Simulation summary

RPBE//rev-vdW-DF2 predicts that the Mo2N(001) slab (β phase, Mo/N termination) with Mo(CO)4 adsorbed (remark: the same calculation in rev-vdW-DF2 missed its lab check; a bond is so stretched that an adsorbate may be little more than its pieces; a ligand is bound by another atom than usual) has a formation energy (against Mo(s), CH4(g), H2O(g) and H2(g)) of 7.18 eV.
B2GP-PLYP-D3(BJ)//ωB97X-D3(BJ) predicts that dissociative ionization of gaseous ZrCl4(CO) to ZrCl4⁺ + CO + 2e⁻ by electron impact (remark: not checked against measurements) has a thermochemical threshold energy at 0 K of 11.58 eV.
rev-vdW-DF2//r2SCAN+rVV10 gives the reaction AlMe2(OiPr) → AlMe(OiPr)* + Me* (dissociative adsorption) on Mo(110) surface, no adsorbates or surface termination groups (1.12 nm² cell) (remark: not checked against measurements) a reaction energy (from the separated reactants to the product) of -2.88 eV and a reaction energy (from the separated reactants to the product, at the best site found) of -3.05 eV.
r2SCAN+rVV10 gives the reaction Si-N + HF → Si-F + H-N of one molecule with one Si-N bond in a-SiOCN containing 11 at.% H (Si40O40N18C10H14 cell) (lowest found in a search over such bonds) (remark: this method missed its lab check on reaction energies; the glass is a bond-switching model) a reaction energy (from the free gas and the empty glass, negative if favourable) of -1.75 eV.
r2SCAN molecular dynamics predicts that the recoil ejection of Si from the surface of (111) face of silicon with one hydrogen atom bonded to each outermost atom (kick along the outward normal to the Si atom, which has 4 Si-Si bonds to the surface and lies 2.26 Å below the highest atom, 1.15 nm² cell at 0 K, one trajectory after a recoil of 13.28 eV) has a magnetic moment within the Si's atomic spheres (at 5.74 fs) of 0.00 μB, a magnetic moment within the Si's atomic spheres (at 11.88 fs) of 0.00 μB, a magnetic moment within the Si's atomic spheres (at 17.35 fs) of 0.20 μB, a magnetic moment within the Si's atomic spheres (at 24.35 fs) of 0.19 μB, a magnetic moment within the Si's atomic spheres (at 30.72 fs) of 0.02 μB and a magnetic moment within the Si's atomic spheres (at 39.22 fs) of 0.00 μB.
scalar-relativistic Hartree-Fock gives the isolated neutral Ar–Hg diatomic system (lowest electronic state found, head-on collision, by centre-of-mass energy) (remark: not checked against measurements) a distance of closest approach (at 1000 eV) of 0.626 Å and a distance of closest approach (at 3000 eV) of 0.4384 Å.
r2SCAN meta-GGA gives a Ga atom (neighbours O at 1.81, 1.87 and 1.93 Å; H at 1.56 Å; nearest metal Zn at 2.87 Å; 1.56 Å from the defect) at an O vacancy holding one H (charge +1; as H on metal; the missing O was bonded to 1 In, 1 Ga and 1 Zn; nearest metals Ga at 1.9 Å, Zn at 2.3 Å, In at 2.6 Å, Zn at 3.0 Å and In at 3.5 Å) in amorphous indium gallium zinc oxide with an atomic ratio of In:Ga:Zn = 4:2:3 (remark: not checked against measurements; a learned potential made the glass; without the cell's charged background, about 0.2 eV higher per unit of positive charge; with the core hole its sign may differ) an initial-state Ga 1s binding-energy shift (relative to its element's mean in the defect-free film) of 0.33 eV and an initial-state Ga 1s binding-energy shift (relative to the same atom without the defect) of 0.33 eV.
harmonic transition-state theory on optB88-vdW//rev-vdW-DF2 gives the dissociation of adsorbed CH3CH2OH into adsorbed CH3CH2O and H on Ru(0001) with 1.9 preadsorbed Cp ligands per nm² (1.59 nm² cell) (remark: the same calculation in rev-vdW-DF2 missed its lab check on clean surfaces' barriers) a log10 of the forward rate constant in s⁻¹ (200 °C) of 9.0, a log10 of the forward rate constant in s⁻¹ (300 °C) of 9.7, a log10 of the forward rate constant in s⁻¹ (400 °C) of 10.2 and a log10 of the backward rate constant in s⁻¹ (300 °C, per site at unit coverages) of 3.3.
ωB97M-V//ωB97X-D3(BJ) predicts that gaseous CH3CH2CH2CH2CH2CH2CH2CHSH (remark: not checked against measurements) has an adiabatic electron affinity of 0.66 eV.
RPBE-D3//r2SCAN+rVV10 gives InCl3 adsorbed on the amorphous InGaZnO4 surface carrying 6.9 OH per square nanometre (coverage 0.86 per nm², intact) (remark: not checked against measurements; partly dissociated, with a bond stretched by over 18%; one small patch, and a learned potential made the glass; counts from the monomer, though the vapour can be largely dimers; the surface is metastable, as it has a lower form; a bond of the surface opens) an adsorption energy (negative if bound) of -2.19 eV.
transition-state theory on optB88-vdW//r2SCAN+rVV10 gives the reaction Hf(NEtMe)4 → C12H31HfN4* + H* (by C-H scission; Hf(NEtMe)4 = tetrakis(ethylmethylamido)hafnium) at a full inhibitor layer of bis(dimethylamino)dimethylsilane (bound by SiMe2(NMe2)2 → SiC4H12N* + C2H6N*; 1.3 per nm²) on bare (110) face of tungsten (1.48 nm² cell, gas at 10 Pa) (remark: not checked against measurements; a product has no bond to the surface, and might desorb; an unconfirmed saddle; with estimated vibrations) a log10 of the reverse rate constant in s⁻¹ (250 °C) of 4.1.
DFT (PBEsol) predicts that rutile-structured TiO2 with 2 aluminum substituted for titanium and 1 missing oxygen atom per 16 formula units (lowest arrangement found, (100) film at -1% biaxial strain, space group Cm) (remark: not checked against measurements; the rutile cell can't hold a distortion that may lower it) has a strain energy relative to the stress-free cell of 5.7 meV per formula unit and a mean in-plane stress (positive if tensile) of -3.0 GPa.
PBEsol + Boltzmann transport with a constant mean free path gives jacutingaite (Pt2HgSe3) (r2SCAN structure) (remark: the same calculation in r2SCAN missed its lab check) an ordinary weak-field Hall coefficient at 295 K (negative if electron-like) (field along a) of -16.7 ×10⁻¹⁰ m³/C, an ordinary weak-field Hall coefficient at 295 K (negative if electron-like) (field along c) of -21.6 ×10⁻¹⁰ m³/C and an ordinary weak-field Hall coefficient at 295 K (negative if electron-like) (averaged over directions) of -18.3 ×10⁻¹⁰ m³/C.
r2SCAN meta-GGA predicts that the hcp Ru(0001) / 7 atomic planes of bcc Mo(110) / hcp Ru(0001) junction (listed from the bottom up, matched at 15:14:15 surface cells, strained by up to 1.8%, each crystal's close-packed rows turned from the last one's by 11° then 11°) (remark: an idealized interface) has an interlayer spacing (between the lower Ru and the Mo) of 2.28 Å and a shortest Ru-Mo distance (between the lower Ru and the Mo) of 2.44 Å.
ωB97M-V//ωB97X-D3(BJ) gives gaseous Fe(CO)4(PH3)⁺ (cation of: tetracarbonyl(phosphine)iron) a ground-state spin multiplicity of 2.
HSE06 on r2SCAN geometries gives an O atom (bonded to 2 Ga and 1 Zn; 3.06 Å from the defect) at interstitial H (charge -1; as H on metal; nearest metals Ga at 1.5 Å, Ga at 1.8 Å, Ga at 3.0 Å, Ga at 3.1 Å and Ga at 3.2 Å) in amorphous Ga-Zn-O with Ga:Zn = 5:1 (remark: such values missed their lab check; a learned potential made the glass; usually not the lowest form at this charge) a quadrupole coupling C_Q of ¹⁷O of -4.93 MHz.
r2SCAN meta-GGA gives amorphous In-Zn-O with In:Zn = 1:1 (defect-free) (remark: such values missed their lab check, which had only other elements; a learned potential made the glass) a mean size of the quadrupole coupling C_Q of ¹¹⁵In (mean over 4 quenched samples) of 202 MHz, a mean size of the quadrupole coupling C_Q of ¹¹⁵In (lowest of 4 quenched samples) of 196 MHz, a mean size of the quadrupole coupling C_Q of ¹¹⁵In (highest of 4 quenched samples) of 205 MHz and a scatter (1σ) of the mean size of the quadrupole coupling C_Q of ¹¹⁵In (over 4 quenched samples) of 4 MHz.
RPBE on r2SCAN+rVV10 geometries predicts that Cs single atom on defective free-standing 1H-MoS2 monolayer with a four-atom vacancy (1 Mo + 3 neighbouring S) cut from the upper side (remark: the same calculation in r2SCAN+rVV10 missed its lab check) has a binding energy (at its deepest site, against the free atom, positive if bound) of 2.49 eV, an energy relative to the free atom (at the transition state for passing through) of 2.91 eV, an energy relative to an adatom on the pristine sheet (at its deepest site) of -1.10 eV and an energy relative to an adatom on the pristine sheet (at the transition state for passing through) of 4.29 eV.
PBEsol ΔSCF on r2SCAN+rVV10 geometries predicts that a surface Hf atom (bonded to 6 O, and to Cl of the adsorbate; 1.8 Å below the adsorbate-free surface's top heavy atom; one of 2 alike) beside intact adsorbed Si(nPr)Cl3 on OH-terminated m-HfO2(-111) (terminal OH: 2.3 nm⁻², bridging OH: 2.3 nm⁻²) (coverage 0.76 per nm²) (remark: its lab check passed, but had no case like this; at best metastable, as a reacted form is lower; less sure for a transition metal in a compound) has a core-level Hf 4f7/2 binding-energy shift (relative to the substrate's own line) of 0.04 eV.
r2SCAN meta-GGA predicts that In2O3 (Ia-3) with Cl on 2.08% of the O sites (9.5×10²⁰ cm⁻³) (periodic array of neutral dopants, at the undoped r2SCAN lattice) (remark: the same calculation in HSE06 missed its lab check) has a change from spin-orbit coupling in the optical effective mass (undoped host with as many electrons in rigid bands) of 0.0 %.
r2SCAN ΔSCF predicts that tungsten replacing indium in bixbyite In2O3 in Ia-3 (charge +3, on the In site with 6 O at 2.13 to 2.23 Å, atom: O with 1 W at 1.88 Å and 3 In at 2.32 to 2.43 Å, 1.9 Å from the defect) (remark: such values missed their lab check) has a core-level O 1s binding-energy shift (relative to the perfect crystal) of 1.99 eV, an initial-state part of the O 1s shift (relative to the perfect crystal) of 2.13 eV and a final-state (screening) part of the O 1s shift (relative to the perfect crystal) of -0.14 eV.
r2SCAN+rVV10 gives single Ta atom on freestanding monolayer 1H-MoSe2 with one Mo and its six coordinating Se atoms removed (at the transition state for passing through) a distance from the sheet's mid-plane of 0.09 Å, a Bader charge of Ta of 0.97 e, a Hirshfeld moment of Ta of 0.09 μB, a net spin moment of 1 μB, a shortest Ta-Se distance of 2.48 Å and a shortest Ta-Mo distance of 2.84 Å.
r2SCAN+rVV10 gives I on Se's site in free-standing monolayer InSe (remark: depends on the cell's size; such values missed their lab check) a transition level above valence band (0/-1) of 1.70 eV, a transition level below conduction band (0/-1) of 0.37 eV and a transition level relative to the vacuum level (0/-1) of -4.57 eV.
B2GP-PLYP-D3(BJ)//ωB97X-D3(BJ) gives the fragmentation of gaseous WF2(NH2) into WF2 and NH2⁻ upon electron capture (remark: not checked against measurements; a ground state's spin is unsure) a thermochemical threshold energy at 0 K of 3.20 eV.
rev-vdW-DF2//PBE0-D3(BJ) gives the gas-phase reaction Hdmap → CH3C(CH2)OH + HN(CH3)2 (Hdmap: 1-dimethylamino-2-propanol) (remark: not checked against measurements) a reaction enthalpy at 298 K of 59.8 kJ/mol.
HSE06 on r2SCAN geometries gives an O atom (bonded to 4 In; 3.79 Å from the defect) at an O vacancy holding two H (charge 0; as two H on metals; the missing O was bonded to 3 In; nearest metals In at 1.7 Å, In at 2.3 Å, In at 2.3 Å, In at 3.1 Å and In at 3.6 Å) in amorphous indium gallium zinc oxide with an atomic ratio of In:Ga:Zn = 10:1:1 (remark: such values missed their lab check; a learned potential made the glass) a quadrupole coupling C_Q of ¹⁷O of 2.08 MHz.
scalar-relativistic r2SCAN predicts that the isolated neutral Li–In diatomic system (lowest electronic state found, positive if the In end is positive) has a dipole moment (1.4 Å apart) of -1.98 D, a dipole moment (1.5 Å apart) of -2.00 D, a dipole moment (1.6 Å apart) of -2.07 D, a dipole moment (1.8 Å apart) of -2.33 D, a dipole moment (2 Å apart) of -3.02 D and a dipole moment (2.2 Å apart) of -3.51 D.
HSE06//r2SCAN+rVV10 gives Si0.5Ge0.5(100)-(2×1) with one H per dimer atom, after adsorption of 0.8 HF per nm² (1.23 nm² cell) (remark: a rebuilt layer, which a real surface needn't reach; one random arrangement of the alloy; r2SCAN+rVV10 missed its lab check on level shifts) a shift of the vacuum level from the unmodified surface (against the potential deep in the slab) of 0.08 eV.
a collision-limit estimate on r2SCAN-D4//PBE0-D3(BJ) predicts that the gas-phase reaction TaF4(NEt2) → TaF4 + NEt2 (remark: not checked against measurements) has a log10 of an upper bound on the high-pressure rate constant in s⁻¹ (200 °C) of -17.9, a log10 of an upper bound on the high-pressure rate constant in s⁻¹ (300 °C) of -11.3 and a log10 of an upper bound on the high-pressure rate constant in s⁻¹ (400 °C) of -6.7.
PBE0-D3(BJ)/SMD//B3LYP-D4 predicts that the splitting of the silicon model compound Si(OH)3-SiH3 at the Si-Si bond by the OH⁻ anion in water (2 further explicit waters, etchant at 1 mol/L, associative path) (remark: this method missed its lab check; the change with temperature is unreliable) has a log10 of the Eyring rate per bond in s⁻¹ (80 °C, 1 mol/L of etchant) of 4.9.
r2SCAN meta-GGA predicts that SnO2:W (P42/mnm, 3.12% of Sn sites, [W] = 8.6×10²⁰ cm⁻³) (periodic array of neutral dopants, at the undoped r2SCAN lattice, no spin-orbit coupling) (remark: not checked against measurements) has a Fermi level above the conduction band edge (undoped host with as many electrons in jellium) of 1.117 eV.
r2SCAN with spin–orbit coupling + Boltzmann transport with a constant mean free path predicts that B2 GaRh (r2SCAN structure) (remark: not checked against measurements) has a transverse orbital magnetoresistance Δρ/ρ (averaged over three axes, with field times mean free path at 100 T nm) of 0.46 %, a transverse orbital magnetoresistance Δρ/ρ (averaged over three axes, with field times mean free path at 1000 T nm) of 22 %, a longitudinal orbital magnetoresistance Δρ/ρ (averaged over three axes, with field times mean free path at 100 T nm) of 0.059 % and a longitudinal orbital magnetoresistance Δρ/ρ (averaged over three axes, with field times mean free path at 1000 T nm) of 1.3 %.